D019 Fe3Ge | r2SCAN | density: 8.13 g/cm³ | energy above competing phases: 37 meV/atom | cohesive energy: 4.51 eV/atom | states at Fermi level: 0.53 per eV per atom
monoclinic ZnCu16Sr7O24 (#8) | r2SCAN+U | density: 5.52 g/cm³ | energy above competing phases: 51 meV/atom
Li12AgPa3Se16 (C2) | r2SCAN | density: 5.15 g/cm³ | energy above competing phases: 69 meV/atom | cohesive energy: 3.82 eV/atom
orthorhombic Pt2Se (#62) | r2SCAN | density: 14.07 g/cm³ | energy above competing phases: 303 meV/atom | cohesive energy: 4.61 eV/atom | states at Fermi level: 0.47 per eV per atom
orthorhombic Mo5Nb (#65) | r2SCAN | density: 9.91 g/cm³ | energy above competing phases: 0 meV/atom | cohesive energy: 5.81 eV/atom | states at Fermi level: 0.49 per eV per atom
tetragonal WZr2Si2 (#127) | r2SCAN | density: 8.24 g/cm³ | energy above competing phases: 28 meV/atom | cohesive energy: 6.51 eV/atom | states at Fermi level: 0.29 per eV per atom
trigonal Ti6ON (#163) | r2SCAN | density: 4.84 g/cm³ | energy above competing phases: 17 meV/atom | cohesive energy: 5.77 eV/atom | states at Fermi level: 0.48 per eV per atom
monoclinic Bi2InNa3 (#14) | r2SCAN+rVV10 | density: 5.61 g/cm³ | energy above competing phases: -49 meV/atom | cohesive energy: 2.28 eV/atom | states at Fermi level: 0.00 per eV per atom
cubic GaMn3N (#221) | r2SCAN | density: 6.50 g/cm³ | energy above competing phases: -16 meV/atom | cohesive energy: 3.87 eV/atom | states at Fermi level: 0.53 per eV per atom
tetragonal Hf3GeO8 (#121) | r2SCAN | density: 9.45 g/cm³ | energy above competing phases: 14 meV/atom | cohesive energy: 7.12 eV/atom
Ca2MgBi2 (Cmc21) | r2SCAN+rVV10 | density: 5.60 g/cm³ | energy above competing phases: -22 meV/atom | cohesive energy: 3.17 eV/atom
tetragonal La2PbTe4 (#122) | r2SCAN+rVV10 | density: 7.21 g/cm³ | energy above competing phases: 31 meV/atom | cohesive energy: 4.54 eV/atom
orthorhombic NbK3S4 (#62) | r2SCAN+rVV10 | density: 2.45 g/cm³ | energy above competing phases: -157 meV/atom | cohesive energy: 4.18 eV/atom
monoclinic Hf3Na2Te6 (#12) | r2SCAN+rVV10 | density: 6.97 g/cm³ | energy above competing phases: 9 meV/atom | cohesive energy: 4.40 eV/atom | states at Fermi level: 0.38 per eV per atom
tetragonal Bi3In5 (#140) | PBEsol | density: 8.93 g/cm³ | energy above competing phases: 28 meV/atom | states at Fermi level: 0.51 per eV per atom
double perovskite Ca2FeWO6 (P21/c) | r2SCAN+U | density: 5.85 g/cm³ | energy above competing phases: -13 meV/atom
orthorhombic Cd3Y2Si (#26) | r2SCAN | density: 6.50 g/cm³ | energy above competing phases: 86 meV/atom | cohesive energy: 3.12 eV/atom | states at Fermi level: 0.18 per eV per atom
rhombohedral Mn3ZnO7 (#148) | r2SCAN | density: 4.86 g/cm³ | energy above competing phases: 27 meV/atom | cohesive energy: 4.76 eV/atom
monoclinic HfSc5N6 (#12) | r2SCAN | density: 5.92 g/cm³ | cohesive energy: 6.79 eV/atom | states at Fermi level: 0.12 per eV per atom
Ag7Ga5 (C2/m) | r2SCAN+rVV10 | density: 9.17 g/cm³ | energy above competing phases: 40 meV/atom | cohesive energy: 3.09 eV/atom | states at Fermi level: 0.27 per eV per atom
orthorhombic Cu2SrGeSe4 (#40) | r2SCAN | density: 5.24 g/cm³ | energy above competing phases: 12 meV/atom | cohesive energy: 3.76 eV/atom; vs observed: density = 5.279 g/cm³ (orthorhombic, single crystal, from X-ray cell)
tetragonal GaEr5S4 (#87) | r2SCAN+rVV10 | density: 8.21 g/cm³ | energy above competing phases: 0 meV/atom | states at Fermi level: 0.27 per eV per atom
tetragonal BeAg2SiSe4 (#82) | r2SCAN | density: 5.29 g/cm³ | energy above competing phases: 17 meV/atom | cohesive energy: 3.52 eV/atom
monoclinic Cu4Y4K2Se9 (#12) | r2SCAN+rVV10 | density: 5.21 g/cm³ | energy above competing phases: 6 meV/atom | cohesive energy: 4.67 eV/atom